First-principles data

| Formula | Symmetry | System | Method | Remark | Isotropic ²⁷Al HFCC [MHz] | ²⁷Al dipolar hyperfine coupling b (A∥ = a_iso + 2b) [MHz] |
|---|---|---|---|---|---|---|
| wurtzite aluminum nitride | P63mc, #186 | substitutional magnesium on the aluminum site adjacent to substitutional beryllium on the aluminum site (MgAl–BeAl), charge 0, spin 1, about C1 symmetry, nucleus: Al with 4 N at 1.83 to 1.89 Å, 1.89 Å from the atom with the most spin | r²SCAN on HSE06 geometries | the isotropic part lacks core polarization | -13.4 | 0.26 |
| alpha-alumina | R-3c, #167 | substitutional fluorine on the oxygen site adjacent to substitutional carbon on the aluminum site (FO–CAl), charge +3, spin 1/2, about C1 symmetry, nucleus: Al with 5 O at 1.81 to 2.00 Å, 2.0 Å from the atom with the most spin | HSE06 | the isotropic part lacks core polarization | -12.6 | 0.95 |